Computed values

AMSET without the carriers' screening of phonons (r²SCAN's bands fitted to HSE06's, with spin-orbit coupling) gives Cl5 Cu1 Te1 (P-1, #2) a μn at 300 K from AMSET of 1 cm² V⁻¹ s⁻¹, a maximum n-type power factor at 300 K (AMSET) of 1.0 μW/(cm K²), a Seebeck coefficient calculated with AMSET at 300 K and an electron concentration of 10¹⁹ cm⁻³ of -462 μV/K, a ZT at optimal n-type doping (T = 300 K, assumed κL) of 0.03, an electron mobility μe at 300 K along the second-highest-mobility axis (AMSET) of 1 cm² V⁻¹ s⁻¹ and an intrinsic electron–polar-phonon scattering rate at 300 K of 416.3 per ps.

AMSET without the carriers' screening of phonons (r²SCAN's bands fitted to HSE06's, with spin-orbit coupling) gives rock-salt PbTe (Fm-3m) a μn at 300 K from AMSET of 1456 cm² V⁻¹ s⁻¹, a maximum n-type power factor at 300 K (AMSET) of 13.0 μW/(cm K²), a Seebeck coefficient calculated with AMSET at 300 K and an electron concentration of 10¹⁹ cm⁻³ of -91 μV/K, a ZT at optimal n-type doping (T = 300 K, assumed κL) of 0.31, an electron mobility μe at 300 K along the second-highest-mobility axis (AMSET) of 1456 cm² V⁻¹ s⁻¹ and an intrinsic electron–polar-phonon scattering rate at 300 K of 24.8 per ps. Experiment gives PbTe (Fm-3m) an electron mobility of 0.16 m²/(V s) (NaCl type, 300 K, approximate value).